Calculated properties

Within PBE0-D3(BJ), gaseous Ca(OMe)2 is found to have a d_Ca-O (central atom-ligand bond) of 2.023 angstrom, an intrinsic atomic orbital charge on the central Ca of 1.91 e and a Q_Bader of the central Ca of 1.63 e.